First-principles data

tetragonal Zn2GaTaN4 (zinc gallium tantalum nitride) (I-42m, #121) was studied in Slack's formula on r2SCAN's elastic constants, where its Slack-model lattice thermal conductivity κL at 300 K equals 8.3 W m-1 K-1.

PdZrSe2S2 (P-3m1) was studied in Slack's formula on r2SCAN+rVV10's elastic constants, where its Slack-model lattice thermal conductivity κL at 300 K equals 3.2 W m-1 K-1.

hexagonal Sm2OSeF2 (P63/m, #176) was studied in Slack's formula on r2SCAN's elastic constants, where its Slack-model lattice thermal conductivity κL at 300 K equals 2.9 W m-1 K-1.

monoclinic FePS (P21/c, #14) was studied in Slack's formula on r2SCAN's elastic constants, where its Slack-model lattice thermal conductivity κL at 300 K equals 59.8 W m-1 K-1.